Calculated properties

Q: What does r2SCAN+rVV10 give for a nickel dopant on a copper site in L21 AlCu2Ti (1 in 16)?
A: The substitution energy is -0.72 eV.

Task: estimate the r2SCAN+D3(BJ) result for a two-dimensional crystal of PoBiBr in #156 (2 layers).
Answer: cleavage energy 0.42 J/m²

Q: What does HSE06+D3 give for a sheet of BaBi2O4 in R-3m (1 layer)?
A: The mean distance to the nearest neighbour is 2.185 Å, the height between the outermost atoms is 6.631 Å and the lattice constant a is 4.003 Å.

Task: estimate the PBEsol result for Bi2Cd9Mg6Se13 in #8 (middle pair) (remark: doubtful: the reference from which the result counts may be unsound).
Answer: interaction energy of the pair (negative for attraction) -0.091 eV

Q: What does sX-LDA give for Cs2NH5 (010) in #8 (6.6 Å film)?
A: The computed band gap is 2.92 eV.

Q: What does PBEsol give for a niobium dopant on a cerium site in ceria (CeO2) (1 in 8)?
A: The substitution energy is 2.77 eV.

Task: estimate the r2SCAN+rVV10 result for a two-dimensional crystal of MoNbS4 in #8 (1 layer) (remark: doubtful: it includes the strain energy of another functional's geometry).
Answer: formation energy -1.06 eV per atom

Task: estimate the r²SCAN result for Ag3LiI4 in #121.
Answer: lattice constant a 6.535 Å and lattice constant c 13.05 Å